Calculated properties

SrAl2S4 (I422)
functional: RPA@r²SCAN
formation energy: -1.82 eV per atom

CuGa3As2Te2 (P-4m2), +1% biaxial strain in the (110) plane
functional: evGW0@r²SCAN
computed band gap: 0.63 eV